* low-density a-InGaZnO$_{4}$ (ρ = 4.75 g/cm³), In atom (with a share of the trapped electrons; neighbours O at 2.03, 2.11 and 2.18 Å; nearest metal In at 2.72 Å; 3.72 Å from the defect) at interstitial H (charge -1; as a hydroxyl; nearest metals Zn at 2.6 Å, Zn at 2.6 Å, In at 2.7 Å, Ga at 2.8 Å and Ga at 3.1 Å): r²SCAN (remark: a learned potential made the glass; metals trap two of the electrons, and in HSE06 such forms are almost never as stable as charge +1) increase in s-electron count within the atomic sphere relative to the same atom without the defect 0.11
* amorphous In-Zn-O with In:Zn = 1:2, In atom (with a share of the trapped electrons; neighbours O at 2.13, 2.14, 2.25 and 2.31 Å; nearest metal In at 3.00 Å; 4.82 Å from the defect) at an O vacancy holding one H (charge -1; as H on metal; the missing O was bonded to 2 In and 2 Zn; nearest metals Zn at 1.9 Å, Zn at 2.0 Å, In at 2.2 Å, In at 2.4 Å and Zn at 3.3 Å): r²SCAN (remark: a learned potential made the glass; it may ionize in a larger cell; metals trap two of the electrons, and in HSE06 such forms are almost never as stable as charge +1) increase in s-electron count within the atomic sphere relative to the same atom without the defect 0.14